First-principles data

crystal & symmetry & functional & result \\
\hline
C$_{18}$H$_{16}$N$_2$O$_6$ & P-1, no. 2 & r²SCAN+rVV10 & electron density of states mass 7.2 m_e; effective density of conduction states at 300 K 4.9e+20 per cm³; distance to the next conduction band 0.94 eV; hole mass 2.6 m_e; hole density of states mass 5.0 m_e; effective density of valence states at 300 K 2.8e+20 per cm³ \\
RbSrH2F & P4/mmm & r2SCAN & electron density of states mass 0.51 m_e; effective density of conduction states at 300 K 9.3e+18 per cm³; distance to the next conduction band 2.13 eV; hole mass 1.4 m_e; hole density of states mass 2.6 m_e; effective density of valence states at 300 K 1e+20 per cm³ \\
Ba2Cu(PO4)2 & C2/m & r2SCAN & electron density of states mass 13 m_e; effective density of conduction states at 300 K 1.2e+21 per cm³; distance to the next conduction band of its spin 2.70 eV; hole mass 15 m_e; hole density of states mass 11 m_e; effective density of valence states at 300 K 9.4e+20 per cm³ \\
K$_4$Na$_2$SbAs & P-6m2, no. 187 & r²SCAN+rVV10 & electron density of states mass 0.16 m_e; effective density of conduction states at 300 K 1.6e+18 per cm³; distance to the next conduction band 1.98 eV; hole mass 2.2 m_e; hole density of states mass 3.7 m_e; effective density of valence states at 300 K 1.8e+20 per cm³ \\
Ti$_2$V$_2$O$_7$ & C2/m, no. 12 & r²SCAN+U & electron density of states mass 10 m_e; effective density of conduction states at 300 K 8e+20 per cm³; distance to the next conduction band of its spin 0.00 eV; hole mass 8.2 m_e; hole density of states mass 7.5 m_e; effective density of valence states at 300 K 5.2e+20 per cm³ \\
zinc carbodiimide & R-3m, no. 166 & r2SCAN & electron density of states mass 1.5 m_e; effective density of conduction states at 300 K 4.4e+19 per cm³; distance to the next conduction band 4.40 eV; hole mass 0.86 m_e; hole density of states mass 8.0 m_e; effective density of valence states at 300 K 5.6e+20 per cm³ \\
Rb$_3$SmTb$_2$Te$_6$ & C2/m, no. 12 & r²SCAN+rVV10 & electron density of states mass 1.3 m_e; effective density of conduction states at 300 K 3.8e+19 per cm³; distance to the next conduction band 0.21 eV; hole mass 0.53 m_e; hole density of states mass 1.0 m_e; effective density of valence states at 300 K 2.7e+19 per cm³ \\
Fe$_3$Am(BO$_3$)$_4$ & C2, no. 5 & r²SCAN+U & electron density of states mass 14 m_e; effective density of conduction states at 300 K 1.4e+21 per cm³; distance to the next conduction band of its spin 0.63 eV; hole density of states mass 18 m_e; effective density of valence states at 300 K 1.9e+21 per cm³; distance to the next valence band of its spin 0.08 eV \\
Na2Rh2GeO6 & C2/m & r2SCAN & electron density of states mass 4.6 m_e; effective density of conduction states at 300 K 2.5e+20 per cm³; distance to the next conduction band 0.33 eV; hole mass 6.1 m_e; hole density of states mass 8.5 m_e; effective density of valence states at 300 K 6.2e+20 per cm³ \\
Zn$_2$PdF$_8$ & C2/m, no. 12 & r2SCAN & electron density of states mass 8.8 m_e; effective density of conduction states at 300 K 6.5e+20 per cm³; distance to the next conduction band 0.13 eV; hole mass 3.9 m_e; hole density of states mass 4.3 m_e; effective density of valence states at 300 K 2.2e+20 per cm³ \\
Na$_3$MnBr$_6$ & C2/c, no. 15 & r²SCAN+U+rVV10 & electron density of states mass 3.0 m_e; effective density of conduction states at 300 K 1.3e+20 per cm³; distance to the next conduction band of its spin 0.04 eV; distance to the conduction bottom of the other spin 3.17 eV; hole mass 4.1 m_e; hole density of states mass 3.3 m_e \\
CsSnIO$_6$ & P312, no. 149 & r2SCAN & electron density of states mass 0.61 m_e; effective density of conduction states at 300 K 1.2e+19 per cm³; distance to the next conduction band 2.91 eV; hole mass 9.0 m_e; hole density of states mass 10 m_e; effective density of valence states at 300 K 8e+20 per cm³ \\
K$_3$Ce$_2$ScS$_6$ & C2/m, no. 12 & r²SCAN+rVV10 & electron density of states mass 1.0 m_e; effective density of conduction states at 300 K 2.6e+19 per cm³; distance to the next conduction band of its spin 0.18 eV; distance to the conduction bottom of the other spin 0.10 eV; hole mass 46 m_e; hole density of states mass 14 m_e \\
NaScNb(PO4)3 & R3c & r2SCAN & electron density of states mass 12 m_e; effective density of conduction states at 300 K 9.8e+20 per cm³; distance to the next conduction band 0.00 eV; hole mass 2.9 m_e; hole density of states mass 3.0 m_e; effective density of valence states at 300 K 1.3e+20 per cm³ \\
CsCeF$_5$ & P2$_1$/c, no. 14 & r2SCAN & electron density of states mass 29 m_e; effective density of conduction states at 300 K 3.9e+21 per cm³; distance to the next conduction band 0.00 eV; hole mass 10 m_e; hole density of states mass 9.5 m_e; effective density of valence states at 300 K 7.3e+20 per cm³ \\
Sm$_2$As$_4$O$_9$ & P-1, no. 2 & r2SCAN & electron density of states mass 2.2 m_e; effective density of conduction states at 300 K 8.4e+19 per cm³; distance to the next conduction band 0.23 eV; hole mass 2.1 m_e; hole density of states mass 4.0 m_e; effective density of valence states at 300 K 2e+20 per cm³ \\
ZnIr$_2$Se$_4$ & Fd-3m, no. 227 & r2SCAN & electron density of states mass 0.96 m_e; effective density of conduction states at 300 K 2.4e+19 per cm³; distance to the next conduction band 0.00 eV; hole mass 1.7 m_e; hole density of states mass 9.8 m_e; effective density of valence states at 300 K 7.7e+20 per cm³ \\
Cs$_2$AgSc$_3$F$_{12}$ & R-3m, no. 166 & r2SCAN & electron density of states mass 0.72 m_e; effective density of conduction states at 300 K 1.5e+19 per cm³; distance to the next conduction band 0.20 eV; hole mass 21 m_e; hole density of states mass 24 m_e; effective density of valence states at 300 K 2.9e+21 per cm³ \\
KNbO$_2$F$_2$ & P2$_1$/m, no. 11 & r2SCAN & electron density of states mass 5.2 m_e; effective density of conduction states at 300 K 2.9e+20 per cm³; distance to the next conduction band 0.20 eV; hole mass 4.3 m_e; hole density of states mass 7.8 m_e; effective density of valence states at 300 K 5.4e+20 per cm³ \\
RbNaMg2P2 & P4mm & r²SCAN+rVV10 & electron density of states mass 0.24 m_e; effective density of conduction states at 300 K 3e+18 per cm³; distance to the next conduction band 1.00 eV; hole mass 0.92 m_e; hole density of states mass 3.5 m_e; effective density of valence states at 300 K 1.7e+20 per cm³ \\
Cs$_4$ZnGe$_2$O$_7$ & P-1, no. 2 & r2SCAN & electron density of states mass 0.44 m_e; effective density of conduction states at 300 K 7.4e+18 per cm³; distance to the next conduction band 1.72 eV; hole mass 9.8 m_e; hole density of states mass 13 m_e; effective density of valence states at 300 K 1.2e+21 per cm³ \\
C8H8N2Se & P21/c & r²SCAN+rVV10 & electron density of states mass 8.3 m_e; effective density of conduction states at 300 K 6e+20 per cm³; distance to the next conduction band 0.00 eV; hole mass 6.9 m_e; hole density of states mass 8.5 m_e; effective density of valence states at 300 K 6.2e+20 per cm³ \\
C$_{28}$H$_{30}$N$_4$NiO$_8$ & P-1, no. 2 & r²SCAN+rVV10 & electron density of states mass 6.2 m_e; effective density of conduction states at 300 K 3.9e+20 per cm³; distance to the next conduction band of its spin 0.21 eV; distance to the conduction bottom of the other spin 0.00 eV; hole mass 44 m_e; hole density of states mass 9.4 m_e \\
C$_{16}$H$_{10}$O$_6$ & P2$_1$/c, no. 14 & r²SCAN+rVV10 & electron density of states mass 5.3 m_e; effective density of conduction states at 300 K 3e+20 per cm³; distance to the next conduction band 0.00 eV; hole mass 9.1 m_e; hole density of states mass 9.0 m_e; effective density of valence states at 300 K 6.8e+20 per cm³ \\